First-principles data

With r2SCAN, we obtain for TiZnAl (space group Imma) a N_3d(EF) of Ti in states/(eV·Ti atom) of 0.97, a N_3d(EF) of Zn in states/(eV·Zn atom) of 0.014 and a N_3p(EF) of Al in states/(eV·Al atom) of 0.15.
With r²SCAN+U, we obtain for the bismuth chromium oxide BiCrO3 (space group R-3c, No. 167) a dNN(Cr–O) of 1.98 angstrom and a dNN(Bi–O) of 2.33 angstrom.
With r²SCAN + spin-orbit coupling, we obtain for the copper magnesium gold oxide CuMgAuO4 (space group Imma, No. 74) a spin splitting ΔEVB of 0.00 meV, a valence-band spin-splitting coefficient α of 0.00 eV Å, a spin splitting of the conduction band of 0.00 meV and a SOC-induced spin-splitting parameter α (conduction band) of 0.00 eV Å.
Calculations on KBa4Np3O12 (space group R-3) with r²SCAN+U yield a 3p orbital population per K atom (occupied states) of 5.9, a VBM-referenced center of mass of the occupied K 3p partial DOS of -12.57 eV, a 5p orbital population per Ba atom (occupied states) of 5.9, a VBM-referenced center of mass of the occupied Ba 5p partial DOS of -12.56 eV, a 6d orbital population per Np atom (occupied states) of 1.6 and a VBM-referenced center of mass of the occupied Np 6d partial DOS of -4.11 eV.